At the r²SCAN+SOC level, WS2O (#191) shows a density of states within about 0.4 eV of the Fermi energy of 0.353 states/eV per atom.